compound; symmetry; functional; modulus of rigidity [GPa]; E [GPa]
trigonal CuGeNi2Te8; P-3m1; r2SCAN+rVV10; 17; 47
tetragonal CoPtN (cobalt platinum nitride); P4/mmm; r²SCAN; 66; 182
orthorhombic Cu5S2Te; Cmc2_1; r²SCAN; 17; 47
hexagonal MgNaPSSn; P6_3mc; r2SCAN+rVV10; 14; 38
Ta21O25; Cmmm; r²SCAN; 73; 185
orthorhombic NbV7F16 (niobium vanadium fluoride); Immm; r2SCAN+U; 18; 52
BaLa2O4; Fd-3m; r²SCAN; 28; 76
rhombohedral CuNa2NdSi5Sr3Zn4; R3m; r2SCAN+rVV10; 39; 92
Ra2BaLaPd4; P21/m; r²SCAN; 14; 36
orthorhombic MnAl2B (manganese aluminum boride); Pmmn; r²SCAN; 64; 161
orthorhombic FLa4NSn2; Pmn2_1; r²SCAN; 20; 51
orthorhombic ZnSe2O5 (zinc diselenite); Pbcn; r²SCAN; 31; 81
orthorhombic ThVN2 (thorium vanadium nitride); Pnma; r²SCAN; 110; 277
orthorhombic CrSnF7 (chromium tin fluoride); Imma; r²SCAN; 22; 54
rhombohedral MnMoO4 (manganese molybdate); R-3; r2SCAN+U+rVV10; 25; 64
triclinic Hf3ZrO8 (hafnium zirconium oxide); P1; r²SCAN; 115; 294